Simulation summary

HSE06 + transition-state theory with r2SCAN prefactors run on oxygen vacancy (V_O) in amorphous gallium zinc oxide with Ga:Zn = 5:1, 174-atom supercell, sample 8 (remark: a learned potential made the glass; not checked against measurements) finished: log D (base 10, D in cm²/s) for the +2 charge state at 100 °C = -26.6, log D (base 10, D in cm²/s) for the +2 charge state at 200 °C = -21.2, log D (base 10, D in cm²/s) for the +2 charge state at 300 °C = -17.7, log D (base 10, D in cm²/s) for the +2 charge state at 400 °C = -15.3
HSE06 (relaxed in HSE06) + transition-state theory with r2SCAN prefactors run on oxygen vacancy (V_O) in amorphous indium zinc oxide with In:Zn = 1:3, average over samples (remark: a learned potential made the glass; not checked against measurements) finished: log D (base 10, D in cm²/s) at 100 °C with EF pinned at the CBM and trapping in the 0 charge state = -18.5, log D (base 10, D in cm²/s) at 200 °C with EF pinned at the CBM and trapping in the 0 charge state = -14.8, log D (base 10, D in cm²/s) at 300 °C with EF pinned at the CBM and trapping in the 0 charge state = -12.5, log D (base 10, D in cm²/s) at 400 °C with EF pinned at the CBM and trapping in the 0 charge state = -10.9
DD-PBE0 + transition-state theory with r2SCAN prefactors run on H interstitial in amorphous In-Ga-O (In:Ga = 1:2), 180-atom supercell, sample 1 (remark: a learned potential made the glass; the activation energy is too high, to judge by measurements; the highest saddle's energy is only estimated) finished: log D (base 10, D in cm²/s) for the +1 charge state at 100 °C = -20.8, log D (base 10, D in cm²/s) for the +1 charge state at 200 °C = -16.6, log D (base 10, D in cm²/s) for the +1 charge state at 300 °C = -13.9, log D (base 10, D in cm²/s) for the +1 charge state at 400 °C = -12.0
r2SCAN + transition-state theory run on O vacancy in low-density a-InGaZnO₄ (density 5.53 g/cm³), 168-atom supercell, sample 5 (remark: a learned potential made the glass; not checked against measurements; corrected for the glass's own relaxation) finished: log D (base 10, D in cm²/s) at 100 °C with EF pinned at the CBM and trapping in the 0 charge state = -20.1, log D (base 10, D in cm²/s) at 200 °C with EF pinned at the CBM and trapping in the 0 charge state = -16.2, log D (base 10, D in cm²/s) at 300 °C with EF pinned at the CBM and trapping in the 0 charge state = -13.6, log D (base 10, D in cm²/s) at 400 °C with EF pinned at the CBM and trapping in the 0 charge state = -11.8